MoTe₂ (P6̄m2, no. 187), two-dimensional structure, 4-layer by r²SCAN+rVV10 => hole mass (harmonic mean over directions) 0.630 m_e
Mo₃GeSi₅ (Imm2, no. 44) by GGA-PBEsol => elastic Debye temperature 710.9 K